First-principles data

[HSEsol] Si2Zr in #15, In_{Zr}, 1 in every 10 substituted: density of states within about 0.4 eV of the Fermi level = 0.245 states/eV per atom